{"compound": "SiMeCl3 adsorbed on Si(100)-(2×1), with one OH and one H on each dimer, and every OH on the same side of the row", "system": "coverage 0.85 per nm², intact", "method": "r2SCAN+rVV10", "remark": "the clean slab may have lower forms", "adsorption-induced deformation energy of the surface [eV]": 0.01, "molecular deformation energy on adsorption [eV]": 0.01, "interaction energy of adsorbate and substrate frozen in their adsorbed geometries [eV]": -0.44, "nonlocal vdW term of the adsorption energy [eV]": -0.24}
{"compound": "GeH4 adsorbed on amorphous SiO2 functionalized with Si-CH3 groups at 4.1 per nm²", "system": "coverage 0.69 per nm², intact", "method": "r2SCAN+rVV10", "remark": "one small patch, and a learned potential made the glass", "adsorption-induced deformation energy of the surface [eV]": 0.00, "molecular deformation energy on adsorption [eV]": 0.00, "interaction energy of adsorbate and substrate frozen in their adsorbed geometries [eV]": -0.29, "nonlocal vdW term of the adsorption energy [eV]": -0.21, "change in zero-point vibrational energy on adsorption [eV]": 0.03, "highest harmonic ν̃ of the adsorbate [1/cm]": 2187}
{"compound": "HF on an a-Si3N4 slab with 4.3 NH2 and 4.3 NH per nm²", "system": "coverage 0.86 per nm², intact", "method": "r2SCAN+rVV10", "remark": "one small patch, and a learned potential made the glass; the surface is metastable, as it has a lower form", "adsorption-induced deformation energy of the surface [eV]": 0.10, "molecular deformation energy on adsorption [eV]": 0.20, "interaction energy of adsorbate and substrate frozen in their adsorbed geometries [eV]": -1.30, "nonlocal vdW term of the adsorption energy [eV]": -0.10, "change in zero-point vibrational energy on adsorption [eV]": 0.06, "highest harmonic ν̃ of the adsorbate [1/cm]": 2340}
{"compound": "TaCl5 on an isolated monolayer of MoS2", "system": "coverage 0.72 per nm², intact", "method": "r2SCAN+rVV10", "adsorption-induced deformation energy of the surface [eV]": 0.00, "molecular deformation energy on adsorption [eV]": 0.11, "interaction energy of adsorbate and substrate frozen in their adsorbed geometries [eV]": -0.56, "nonlocal vdW term of the adsorption energy [eV]": -0.42, "change in zero-point vibrational energy on adsorption [eV]": 0.01, "highest harmonic ν̃ of the adsorbate [1/cm]": 426}
{"compound": "aniline adsorbed on bare hexagonal La2O3(0001)", "system": "coverage 0.83 per nm², intact", "method": "r2SCAN+rVV10", "adsorption-induced deformation energy of the surface [eV]": 0.30, "molecular deformation energy on adsorption [eV]": 0.03, "interaction energy of adsorbate and substrate frozen in their adsorbed geometries [eV]": -1.49, "nonlocal vdW term of the adsorption energy [eV]": -0.50}
{"compound": "N2H4 adsorbed on amorphous Al2O3 with 7.2 OH per nm²", "system": "coverage 0.90 per nm², intact", "method": "r2SCAN+rVV10", "remark": "one small patch, and a learned potential made the glass; the surface is metastable, as it has a lower form", "adsorption-induced deformation energy of the surface [eV]": 0.39, "molecular deformation energy on adsorption [eV]": 0.01, "interaction energy of adsorbate and substrate frozen in their adsorbed geometries [eV]": -1.91, "nonlocal vdW term of the adsorption energy [eV]": -0.19, "change in zero-point vibrational energy on adsorption [eV]": 0.11, "highest harmonic ν̃ of the adsorbate [1/cm]": 3537}
{"compound": "acetic acid adsorbed on bare Ir(111)", "system": "coverage 0.98 per nm², intact", "method": "r2SCAN+rVV10", "adsorption-induced deformation energy of the surface [eV]": 0.07, "molecular deformation energy on adsorption [eV]": 0.15, "interaction energy of adsorbate and substrate frozen in their adsorbed geometries [eV]": -1.22, "nonlocal vdW term of the adsorption energy [eV]": -0.32}
{"compound": "adsorbed methanol (MeOH) on the bare (100) facet of MgO", "system": "coverage 0.71 per nm², intact", "method": "r2SCAN+rVV10", "adsorption-induced deformation energy of the surface [eV]": 0.11, "molecular deformation energy on adsorption [eV]": 0.04, "interaction energy of adsorbate and substrate frozen in their adsorbed geometries [eV]": -0.88, "nonlocal vdW term of the adsorption energy [eV]": -0.15, "change in zero-point vibrational energy on adsorption [eV]": 0.05, "highest harmonic ν̃ of the adsorbate [1/cm]": 3117}
{"compound": "HCHO adsorption complex on clean Rh(111)", "system": "coverage 1.01 per nm², intact", "method": "r2SCAN+rVV10", "adsorption-induced deformation energy of the surface [eV]": 0.12, "molecular deformation energy on adsorption [eV]": 1.64, "interaction energy of adsorbate and substrate frozen in their adsorbed geometries [eV]": -3.14, "nonlocal vdW term of the adsorption energy [eV]": -0.25, "change in zero-point vibrational energy on adsorption [eV]": 0.08, "highest harmonic ν̃ of the adsorbate [1/cm]": 3054}
{"compound": "MeOH adsorbed on aminated monoclinic HfO2(001), with 3.8 bridging NH2 and 3.8 bridging OH per nm²", "system": "coverage 0.95 per nm², intact", "method": "r2SCAN+rVV10", "remark": "the surface is metastable, as it has a lower form", "adsorption-induced deformation energy of the surface [eV]": 0.26, "molecular deformation energy on adsorption [eV]": 0.03, "interaction energy of adsorbate and substrate frozen in their adsorbed geometries [eV]": -1.33, "nonlocal vdW term of the adsorption energy [eV]": -0.24, "change in zero-point vibrational energy on adsorption [eV]": 0.08, "highest harmonic ν̃ of the adsorbate [1/cm]": 3278}
{"compound": "Hf(NMe2)4 adsorbed on Ge(100)-(2×1), with one H on each dimer atom", "system": "coverage 0.78 per nm², intact", "method": "r2SCAN+rVV10", "adsorption-induced deformation energy of the surface [eV]": 0.01, "molecular deformation energy on adsorption [eV]": 0.03, "interaction energy of adsorbate and substrate frozen in their adsorbed geometries [eV]": -0.72, "nonlocal vdW term of the adsorption energy [eV]": -0.54}
{"compound": "adsorbed ethanol on the bare (110) surface of tantalum", "system": "coverage 0.81 per nm², intact", "method": "r2SCAN+rVV10", "remark": "at best metastable, as a reacted form is lower in r2SCAN+rVV10", "adsorption-induced deformation energy of the surface [eV]": 0.11, "molecular deformation energy on adsorption [eV]": 0.09, "interaction energy of adsorbate and substrate frozen in their adsorbed geometries [eV]": -1.44, "nonlocal vdW term of the adsorption energy [eV]": -0.31}